Simulation summary

When BaSrNb₂O₆ (space group P4/mmm) is calculated with r2SCAN, the avg. imaginary dielectric constant from band-to-band transitions (800–2500 nm) is 0.3, the spectrally averaged (700–1350 nm) volume-normalised absorption of a small nanosphere in water is 52.7 μm² per μm³ and the spectrally averaged (400–700 nm) volume-normalised absorption of a small nanosphere in water is 10.8 μm² per μm³.